Simulation summary

r²SCAN+rVV10 predicts that tetragonal Zn$_2$SiS$_4$ (I$\bar{4}$2m) has a density of 3.36 g/cm³, an energy above competing phases of -2 meV/atom and a cohesive energy of 3.79 eV/atom.
r²SCAN+U predicts that monoclinic Y$_2$MnFeO$_6$ (P2$_1$/c) has a density of 5.65 g/cm³ and an energy above competing phases of 20 meV/atom.
r²SCAN+rVV10 gives InSnO2 (R-3m) a density of 7.06 g/cm³, an energy above competing phases of 97 meV/atom, a cohesive energy of 4.42 eV/atom and a states at Fermi level of 0.12 per eV per atom.
r²SCAN+rVV10 gives hexagonal MgMoN$_2$ (P6$_3$/mmc) a density of 6.42 g/cm³, an energy above competing phases of -239 meV/atom and a cohesive energy of 5.48 eV/atom.